compound & case & method & In-O Wiberg bond order (bond to the leaving group) & WBI of the forming In–F bond \\
\hline
first transition state of In-O bond breaking in the wet etching of In$_{2}$O$_{3}$ by aqueous HF$_{2}$⁻ (cluster model InF$_{2}$(H$_{2}$O)-OIn(OH)$_{2}$(H$_{2}$O)) & 3 further explicit waters, etchant at 1 mol/L, a path on which the metal first binds the new group; at this point: In-F forms & ωB97M-V/SMD//B3LYP-D4 & 0.38 & 0.16 \\